{"formula": "bare Co(0001) surface", "case": "bis(ethylcyclopentadienyl)ruthenium adsorbed on a full inhibitor layer of acetic acid (bound by AcOH → C2H3O2* + ½ H2; 6.8 per nm²), 1.47 nm² surface unit cell", "xc": "rev-vdW-DF2//r²SCAN+rVV10", "remark": "not checked against measurements", "molecular ΔE_ads (negative for binding) [eV]": -0.57}